| Crystal | Symmetry | Functional | Modulus of rigidity [GPa] | Young modulus [GPa] |
|---|---|---|---|---|
| LaTa2O6 | C2/m | r2SCAN | 65 | 168 |
| PtSmGe2 | Immm | r2SCAN | 63 | 161 |
| InSc2S4 | C2/m | r2SCAN | 26 | 66 |
| Au2MgScSi2 | P-6m2 | r2SCAN | 59 | 151 |
| wurtzite-stannite MgCu2SiSe4 | - | r2SCAN | 26 | 68 |
| CaSr2F6 | Immm | r2SCAN | 37 | 96 |
| TaFeSe3 | P2_1/m | r²SCAN+rVV10 | 22 | 55 |
| ordered Mg0.75Zn0.25S | P-43m | r²SCAN+rVV10 | 23 | 62 |